| formula | space group | case | theory | remark | result |
|---|---|---|---|---|---|
| Ta2TiMoSi4 | Pmm2 | -1% uniaxial strain along [010] | r2SCAN | - | near-Fermi-level density of states (DOS, window half-width ≈ 0.2 eV) 0.412 states/eV per atom; strain energy per atom 1.013 meV atom⁻¹; uniaxial stress (tension positive) -1.884 GPa |
| Nb2C | Pnnm | - | PBEsol | - | near-Fermi-level density of states (DOS, window half-width ≈ 0.2 eV) 0.454 states/eV per atom |
| rhombohedral Ni$_3$VTi$_2$ | R$\bar{3}$m | [1$\bar{1}$00] axis strained uniaxially by -1% | r2SCAN | - | near-Fermi-level density of states (DOS, window half-width ≈ 0.2 eV) 1.255 states/eV per atom; strain energy per atom 0.960 meV atom⁻¹; uniaxial stress (tension positive) -2.479 GPa |
| tetragonal Al$_5$Ni$_4$Ti | P4/mmm | -2% isotropic strain within the (001) plane | TM | - | near-Fermi-level density of states (DOS, window half-width ≈ 0.2 eV) 0.513 states/eV per atom |
| hexagonal Mn$_2$Ge | P6$_3$/mmc | - | LDA | - | near-Fermi-level density of states (DOS, window half-width ≈ 0.2 eV) 1.110 states/eV per atom; spin polarisation in the vicinity of the Fermi level -2.83 %; largest atomic spin magnetic moment 1.755 μB |
| tetragonal AlNi$_2$Ti | P4/mmm | - | HSEsol | - | near-Fermi-level density of states (DOS, window half-width ≈ 0.2 eV) 0.497 states/eV per atom; average Fermi velocity 4.324 10⁵ m/s |
| tetragonal PdNbTa | P4/nmm | -4.5% isotropic strain within the (001) plane | LDA | - | near-Fermi-level density of states (DOS, window half-width ≈ 0.2 eV) 0.725 states/eV per atom |
| orthorhombic ordered Ge$_{0.5}$Si$_{3.5}$C | Imm2 | [010]–[001] shear strain: +1.5% | r2SCAN | - | near-Fermi-level density of states (DOS, window half-width ≈ 0.2 eV) 0.051 states/eV per atom; strain energy per atom 1.238 meV atom⁻¹; shear stress τ 1.676 GPa |
| TaNb4Ru5 | P2/m | - | LDA (VWN) | - | near-Fermi-level density of states (DOS, window half-width ≈ 0.2 eV) 0.687 states/eV per atom |
| tetragonal Ru$_3$WTi$_2$Ta$_2$ | P4mm | - | r2SCAN+SOC | - | near-Fermi-level density of states (DOS, window half-width ≈ 0.2 eV) 0.391 states/eV per atom |
| orthorhombic niobium diselenide | Fmm2 | - | rVV10 | - | near-Fermi-level density of states (DOS, window half-width ≈ 0.2 eV) 0.991 states/eV per atom; average Fermi velocity 2.259 10⁵ m/s |
| Sc3CoPt2 | P4/mmm | at 12 GPa | LDA | - | near-Fermi-level density of states (DOS, window half-width ≈ 0.2 eV) 0.651 states/eV per atom |
| hexagonal ZnAu$_5$ | P$\bar{6}$2m | [0001] axis strained uniaxially by -1.5% | r2SCAN | - | near-Fermi-level density of states (DOS, window half-width ≈ 0.2 eV) 0.258 states/eV per atom; strain energy per atom 0.720 meV atom⁻¹; uniaxial stress (tension positive) -0.687 GPa |
| Ni2AsI | R3m | at 1 GPa | rev-vdW-DF2 | - | near-Fermi-level density of states (DOS, window half-width ≈ 0.2 eV) 1.071 states/eV per atom; average Fermi velocity 2.754 10⁵ m/s |
| monoclinic Sn$_3$CoNi$_3$ | Cm | - | r2SCAN | - | near-Fermi-level density of states (DOS, window half-width ≈ 0.2 eV) 0.551 states/eV per atom; spin polarisation in the vicinity of the Fermi level -14.66 %; largest atomic spin magnetic moment 1.695 μB |
| cubic UNaK$_2$F$_6$ | Fm$\bar{3}$m | - | r2SCAN | doubtful | near-Fermi-level density of states (DOS, window half-width ≈ 0.2 eV) 0.923 states/eV per atom; spin polarisation in the vicinity of the Fermi level 95.62 % |
| rhombohedral Tl$_2$Cu$_3$SeS | R3m | - | HSE06 | - | near-Fermi-level density of states (DOS, window half-width ≈ 0.2 eV) 0.185 states/eV per atom |
| cubic InNi$_4$Zr | F$\bar{4}$3m | - | MGGAC | - | near-Fermi-level density of states (DOS, window half-width ≈ 0.2 eV) 0.779 states/eV per atom |
| tetragonal AlMo$_4$ | I4/m | - | LDA | - | near-Fermi-level density of states (DOS, window half-width ≈ 0.2 eV) 0.575 states/eV per atom |
| tetragonal OsU$_2$C$_2$ | I4/mmm | +2.4% isotropic strain within the (001) plane | r2SCAN | - | near-Fermi-level density of states (DOS, window half-width ≈ 0.2 eV) 0.936 states/eV per atom; largest atomic spin magnetic moment 0.918 μB |
| MgCdZn2Te4 | I-4m2 | - | TASK | - | near-Fermi-level density of states (DOS, window half-width ≈ 0.2 eV) 0.299 states/eV per atom |
| rhombohedral GaAgMgBa | R3m | [0001] axis strained uniaxially by +1.2% | HSE06 | - | near-Fermi-level density of states (DOS, window half-width ≈ 0.2 eV) 0.502 states/eV per atom; average Fermi velocity 4.350 10⁵ m/s |
| tetragonal Al$_5$CuRu$_4$ | P4/mmm | [100] axis strained uniaxially by -1.5% | PBEsol | - | near-Fermi-level density of states (DOS, window half-width ≈ 0.2 eV) 0.609 states/eV per atom; strain energy per atom 1.962 meV atom⁻¹; uniaxial stress (tension positive) -3.110 GPa |
| tetragonal Mn$_4$YBaP$_4$ | P4/mmm | under 4.5 GPa | LDA | - | near-Fermi-level density of states (DOS, window half-width ≈ 0.2 eV) 0.893 states/eV per atom; spin polarisation in the vicinity of the Fermi level -13.10 %; largest atomic spin magnetic moment 0.335 μB |
| monoclinic AlV$_5$ | C2/m | - | HSE06 | - | near-Fermi-level density of states (DOS, window half-width ≈ 0.2 eV) 0.658 states/eV per atom; G$_{Hill}$ 54.04 GPa; Young's modulus (Voigt–Reuss–Hill average) 147.9 GPa; ν (Hill average) 0.368; longitudinal wave velocity of the polycrystalline aggregate 6.693 km/s; isotropic aggregate V$_S$ 3.056 km/s |
| tetragonal ordered Sn$_{0.5}$Si$_{1.5}$GeC | P$\bar{4}$m2 | - | GFN1-xTB (tight binding) | - | near-Fermi-level density of states (DOS, window half-width ≈ 0.2 eV) 0.228 states/eV per atom |
| ZrRuSb | P31m | - | PBEsol | - | near-Fermi-level density of states (DOS, window half-width ≈ 0.2 eV) 0.495 states/eV per atom |
| Sr2PtZn3Ga4 | P-4m2 | - | optB88-vdW | - | near-Fermi-level density of states (DOS, window half-width ≈ 0.2 eV) 0.461 states/eV per atom |
| rhombohedral tantalum disulfide | R$\bar{3}$m | uniaxial ε_[11$\bar{2}$0] = -3%, ε$_⊥$ = 0 | rev-vdW-DF2 | - | near-Fermi-level density of states (DOS, window half-width ≈ 0.2 eV) 0.473 states/eV per atom; average Fermi velocity 5.464 10⁵ m/s; strain energy per atom 10.10 meV atom⁻¹; uniaxial stress (tension positive) -5.526 GPa |
| monoclinic WTaGe$_2$Si$_2$ | C2/m | under 2.5 GPa | r2SCAN | - | near-Fermi-level density of states (DOS, window half-width ≈ 0.2 eV) 0.217 states/eV per atom |
| FeSi2 | Fm-3m | +1.5% biaxial strain in the (111) plane | HSE06 | - | near-Fermi-level density of states (DOS, window half-width ≈ 0.2 eV) 0.564 states/eV per atom; average Fermi velocity 6.907 10⁵ m/s |
| orthorhombic Zn$_3$AuSr$_4$ | Pmm2 | -1% isotropic strain within the (001) plane | PBEsol | - | near-Fermi-level density of states (DOS, window half-width ≈ 0.2 eV) 0.757 states/eV per atom; strain energy per atom 0.689 meV atom⁻¹; direction-averaged in-plane stress σ$_{ip}$ (positive for tension) -0.425 GPa |